First-principles data

## a free-standing (0001) film of 8 cation layers cut from α (corundum, R-3c) Al2O3, indexed on a 4.8 × 4.8 × 13.0 Å cell, with 1 × (O replaced by NH) on each face per 20 Å² cell
one-shot HSE06 on r2SCAN+rVV10 orbitals and geometries results
remark: not checked against measurements
γ_surf (mean of both faces, relative to the crystal and free NH3 and H2O at 0 K): 2.97 J m-2
energy relative to the bulk α (corundum, R-3c) phase and free NH3 and H2O at 0 K: 452.7 meV per cation
total-energy change per substitution of NH for O on the bare film, with uptake of NH₃ and release of H₂O (negative when energetically favoured): 1.494 eV

## otherwise H-covered Si(001)-2×1, with its top two layers of Ge, reaction Cl* + H* → HCl(g) (recombinative desorption; both atoms leave one Ge atom) with both atoms from the first of two neighbouring top atoms that aren't dimerised (GeH-Cl and GeH-H), 2.36 nm² surface cell
ωB97M-V//r2SCAN+rVV10 results
remark: r2SCAN+rVV10 missed its lab check on barriers
activation energy: 2.15 eV
reverse activation energy from the adsorbed products: 0.79 eV

## SiCl₃OH(ads) → SiCl₂OH(ads) + Cl(ads) on hexagonal MoSi₂(10-11) (Si termination)
RPBE//rev-vdW-DF2 results
apparent activation energy relative to the gas-phase reactant: 1.26 eV

## Mg atom occupying the B lattice site of a freestanding h-BN single layer
r2SCAN+rVV10+SOC results
remark: such values missed their lab check
(+/0) thermodynamic transition level above the valence band edge: -0.30 eV
absolute (+1/0) transition level (vacuum level = 0): -6.34 eV
acceptor ionization energy (0/-): 1.60 eV
absolute (0/-1) transition level (vacuum level = 0): -4.44 eV

## monoclinic hafnium oxide, interstitial lithium atom (Liᵢ), total magnetic moment 0 μB for q = +1 and 1 μB for q = 0
r2SCAN + one-dimensional multiphonon theory with HSE06 coupling results
remark: one charge is never the lowest (negative U); from an extrapolated curve; near or past the s-wave limit, so it only shows fast capture; such values missed their lab check badly, and real capture can be far faster
direct multiphonon-emission cross section for conduction-band electron capture at 300 K, q = +1: 2.5e-15 cm²

## (2×1)-reconstructed Si(100) surface with each dimer atom capped by one H, C atom (in C2H6N; bonded to 3 H and N; one of 2 alike) of reacted Sn(NMe2)4 (split into C6H18N3Sn (on Si) and C2H6N (on Si)), 0.85 nm⁻² coverage
r2SCAN ΔSCF on r2SCAN+rVV10 geometries results
remark: not checked against measurements; other products may be lower
C 1s core-level shift (CLS) referenced to C with 3 H and one N as bonded neighbors in the isolated Sn(NMe2)4 molecule: -1.17 eV
C 1s XPS binding energy shift due to initial-state effects, relative to C attached to 3 H and N in tetrakis(dimethylamino)tin (TDMASn) vapor: 0.41 eV
final-state (screening) part of the C 1s shift (relative to C bonded to 3 H and N in gaseous Sn(NMe2)4): -1.58 eV

## gas-phase abstraction Ir(MeCp)(cod) + OH → Ir(cyclo[CH2CH2CHCHCH2CHCHCH])(MeCp) + H2O, cod: 1,5-cyclooctadiene
transition-state theory with Eckart tunneling on ωB97M-V//ωB97X-D3(BJ) results
remark: not checked against measurements; overstated, as the saddle lies below the reactants
log10(k_∞/k_coll) at 100 °C: -1.9
log10(k_∞/k_coll) at 200 °C: -2.4
log10(k_∞/k_coll) at 300 °C: -2.7
log10(k_∞/k_coll) at 400 °C: -3.0

## the aqueous cleavage of the Si-Ge bond of SiH2(GeH3)-GeH3 (a cluster model of SiGe) by F⁻, 3 further explicit waters, etchant at 1 mol/L, associative path
r2SCAN-D4/SMD//B3LYP-D4 results
remark: this method missed its lab check; the change with temperature is unreliable; ωB97M-V's barriers for Ge and SiGe are far above those from measured etch rates
log10 of the pseudo-first-order Eyring rate constant per bond in s⁻¹ at 80 °C and 1 mol/L etchant: -0.2

## SiMe4 adsorbed on β-Si3N4(0001) with 6.0 OH and 6.0 NH per nm², molecular adsorption, coverage 0.67 nm⁻²
rev-vdW-DF2//r2SCAN+rVV10 results
remark: not checked against measurements; the surface is metastable, as it has a lower form
E_ad (negative values indicate attraction to the surface): -0.31 eV

## interstitial H in amorphous In-Ga-Zn-O with an In:Ga:Zn atomic ratio of 4:1:1, simulation cell of 174 atoms, sample ID 3
HSE06 (relaxed in HSE06) + transition-state theory with r2SCAN prefactors results
remark: a learned potential made the glass; the activation energy is too high, to judge by measurements
activation energy E_a for diffusion of the defect with charge +1 between 100 and 400 °C: 1.32 eV
base-10 logarithm of the diffusivity prefactor D_0 in cm²/s in the +1 charge state, 100–400 °C: -1.3

## Ti2N [P42/mnm], Mn on Ti's site
optB86b-vdW on r2SCAN geometries results
remark: not checked against measurements
heat of solution of manganese (references: bulk Mn and bulk Ti): 1.73 eV

## 2H-tungsten diselenide, oxygen–hydrogen complex (O_Se–Hᵢ), polytype 2H, measured unit-cell dimensions, charge q = +1
r2SCAN meta-GGA results
avg. Bader charge (3 W sites, 2.5 Å from defect center): 1.20 e
avg. Bader charge (6 Se sites, 3.2 Å from defect center): -0.55 e
Se Bader charge (one atom, 3.3 Å from the defect center): -0.53 e
avg. Bader charge (3 Se sites, 3.7 Å from defect center): -0.57 e
W Bader charge (one atom, 4.1 Å from the defect center): 1.09 e
avg. Bader charge (4 Se sites, 4.6 Å from defect center): -0.52 e

## rock salt magnesium oxide, phosphorus incorporated on the oxygen sublattice (P_O)
r2SCAN with HSE06 band edges results
remark: such peaks were too low in GaN; this method missed its lab check on levels
emission peak energy for radiative hole capture in charge state -1: 2.36 eV

## Al(CH3)2Cp adsorbed on Al/Rh-terminated RhAl(110)
rev-vdW-DF2 results
remark: this method missed its lab check on binding energies
G_ads (harmonic), 10 Pa, 200 °C: -0.83 eV
G_ads (harmonic), 10 Pa, 300 °C: -0.50 eV
G_ads (harmonic), 10 Pa, 400 °C: -0.17 eV

## cation–anion co-doped tetragonal ZrO₂ (P42/nmc) with Sc on 3.12% of cation sites and F on 1.56% of anion sites, no applied stress, one SQS realization with cell contents Zr₃₁ScO₆₃F
HSE06 on r2SCAN+rVV10 geometries results
remark: not checked against measurements
calculated energy band gap (counting any defect levels): 5.69 eV

## trinickel silicide (Ni₃Si) [Pm-3m, no. 221], B at a vacancy trap on the Si sublattice, B with 12 Ni neighbors, incl. vacancy formation, μ_B from α-B, μ_Si from elemental Si
PBEsol on rescaled r2SCAN geometries results
remark: not checked against measurements
solution energy E_sol excluding zero-point energy: 2.58 eV

## second TS of Si-N bond scission by HF in aqueous solution (Si(NH₂)₂F-NHSiH₃ cluster model of silicon nitride), 3 further explicit waters, etchant at 1 mol/L, associative path; at this point: Si-O forms
ωB97M-V/SMD//B3LYP-D4 results
Si(central)–N(leaving) Wiberg index: 0.68
intrinsic atomic orbital partial charge on the central silicon atom: 1.85 e
IAO atomic charge on the departing N atom: -1.21 e
WBI(Si–O, forming): 0.20

## RhCl3 adsorbed on Si-terminated MnP-type RhSi(011) (axes b < a < c) precovered with 3.8 N(CH3)2 per nm², surface cell area 1.58 nm²
rev-vdW-DF2 results
remark: the layer rearranges into a higher form than its reference, and a lower one may exist; an adsorbed state may be short-lived; it may split as it lands
net Bader charge of the adsorbate: -1.41 e
Δφ on adsorption: 0.69 eV
highest unscaled harmonic adsorbate frequency ω_max: 317 cm^-1

## bare Ru(0001), reaction [C4H9S]* + HfI4 → I* + [C4H9S]HfI3 at a full inhibitor layer of butanethiol (bound by BuSH → C4H9S* + ½ H2; 5.7 per nm²), 1.57 nm² cell, gas at 10 Pa
transition-state theory on rev-vdW-DF2//r2SCAN+rVV10 results
remark: not checked against measurements; a higher saddle may lie on the way; an inhibitor lifts off the surface, over an unknown barrier; from a constrained structure, not a true saddle; includes a rearrangement of the surface; the top may be a constrained point on the way into the layer; with estimated vibrations
Arrhenius activation energy of the surface reaction starting from the adsorbed state at 250 °C: 2.68 eV
log10 of the rate constant from the adsorbed state in s⁻¹ at 250 °C: -13.4
log10(k_rev/s⁻¹) at 250 °C: -12.7
log10 of the reaction probability per surface collision at 250 °C: -28.4

## P-doped 2H-WS₂ (P63/mmc) with 1.56% of S sites substituted (5.7×10²⁰ cm⁻³), bulk layered phase, periodic dopants (q = 0), cell fixed to the undoped r2SCAN+rVV10 lattice
r2SCAN+rVV10 results
remark: not checked against measurements
mean stress-free linear lattice strain: -0.136 %
c-axis lattice strain upon cell relaxation: -0.689 %
fractional change in lattice spacing normal to c if the supercell were relaxed: 0.141 %
fractional lattice constant change divided by dopant number density: -2.36 Å^3
calculated lattice-strain contribution to the doping-induced band gap change: -0.038 eV

## amorphous InGaZnO_x (In/Ga/Zn molar ratio 10/1/1), O atom (bonded to 3 In and 1 Zn; 3.60 Å from the defect) at an O vacancy (charge 0; the missing O was bonded to 2 In and 1 Ga; nearest metals Ga at 1.8 Å, In at 2.1 Å, In at 2.6 Å, In at 3.1 Å and In at 3.2 Å)
r2SCAN meta-GGA results
remark: such values missed their lab check; a learned potential made the glass; it may ionize in a larger cell
¹⁷O C_Q: 2.08 MHz
electric field gradient asymmetry parameter: 0.25

## carbon-doped oxide (SiCOH) with two CH3 for every three Si (amorphous Si₂₇C₁₈O₄₅H₅₄ model), reaction Si-CH3 + CH3OH → Si-OCH3 + CH4 of one molecule with one Si-CH3 bond, single typical site: bond length 1.83 Å, Si under attack with 3 O and 1 C neighbors, departing C with 3 H and 1 Si neighbors and angles to the bond of 109°, 111° and 112°
rev-vdW-DF2 on r2SCAN+rVV10 geometries results
remark: not checked against measurements; the glass is a bond-switching model
reactant complex energy with respect to the isolated molecule and the empty glass: -0.34 eV

## one F atom replacing one O atom in a-InGaZnO₄, O site originally coordinated by Zn (1.91 Å) and three In (2.09, 2.18 and 2.27 Å)
r2SCAN meta-GGA results
remark: a learned potential made the glass; not checked against measurements; one site in one model; in a larger cell the conduction band may take its electrons
(+/-) thermodynamic transition level below the conduction band edge: -0.64 eV

## a free-standing (111) film of 5 cation layers cut from polar orthorhombic (Pca21) Hf0.5Zr0.5O2, polar axis c, Hf and Zr in alternate planes, with 3 H2O taken up on each face and 1 × (H⁺ taken off on the positive face and H⁺ added on the negative face) per 45 Å² cell
r2SCAN on r2SCAN+rVV10 geometries results
remark: not checked against measurements; sensitive to the arrangement of H
E_vac at the face with positive polarisation charge referenced to E_vac at the face with negative polarisation charge: 0.99 eV